First-principles data

Within transition-state theory on HSE06-D3(BJ)//r2SCAN+rVV10 with a ωB97M-V cluster correction, the etch step (*O)2SiF2 + HCl(g) → (*O)SiClF2 + *OH (HCl breaking the Si-O back bond; once the site has reacted with 1 HF) on a-SiO2 with a free-OH surface coverage of 1.4 groups/nm² (Si center, neighbors before reaction F (1.58 Å), F (1.58 Å), O (1.59 Å) and O (1.60 Å), scission of the 1.60 Å bond, 1.45 nm² cell) (remark: r2SCAN+rVV10 missed its lab check on barriers; one patch of a glass that a learned potential made; one site of one small amorphous model; the surface is metastable, as it has a lower form) is found to have a decadic logarithm of the barrier-crossing frequency per vacant site in s⁻¹ from the gas at 1 Torr and 25 °C of -14.0, a decadic logarithm of the barrier-crossing frequency per vacant site in s⁻¹ from the gas at 1 Torr and 250 °C of -7.0, a decadic logarithm of the barrier-crossing frequency per vacant site in s⁻¹ from the gas at 1 Torr and 600 °C of -3.2, a log10(k/s⁻¹) for barrier crossing from the adsorbed state at 25 °C of -9.8, a log10(k/s⁻¹) for barrier crossing from the adsorbed state at 250 °C of -0.7 and a log10(k/s⁻¹) for barrier crossing from the adsorbed state at 600 °C of 4.1. Within PBEsol on HSE06 geometries, the point defect Cd(i) in Si (charge +1, spin 1/2, about Td symmetry, nucleus: Si with 4 Si at 2.36 Å, 7.08 Å from the atom with the most spin, mean of 4 alike) (remark: this charge is never the stable one; probably depends on the cell's size; the isotropic part lacks core polarization) is found to have a ²⁹Si a_iso of -4.79 MHz and an axial spin-dipolar term b of the ²⁹Si A-tensor (A∥ = a_iso + 2b) of -0.02 MHz. Within optB88-vdW//r2SCAN+rVV10, the reaction NH3 → NH2* + H* on pristine Mo(110) (A = 1.12 nm² per cell) (remark: r2SCAN+rVV10 missed its lab check on barriers) is found to have an activation energy from the adsorbed state of 0.82 eV and a ΔE‡ relative to the separated reactants of -0.30 eV. Within r²SCAN, an O atom (bonded to 2 In, 1 Ga and 1 Zn; 2.99 Å from the defect) at an O vacancy holding two H (charge +2; as one H on metal and a hydroxyl; the missing O was bonded to 3 In and 1 Zn; nearest metals Zn at 1.7 Å, In at 2.2 Å, In at 2.3 Å, In at 2.5 Å and Zn at 3.0 Å) in amorphous InGaZnO4 (remark: not checked against measurements; a learned potential made the glass; without the cell's charged background, about 0.2 eV higher per unit of positive charge; with the core hole its sign may differ) is found to have an initial-state ΔBE(O 1s) vs. the O mean in the defect-free film of 0.06 eV and a defect-induced initial-state shift in the O 1s binding energy of the same atom of -0.01 eV.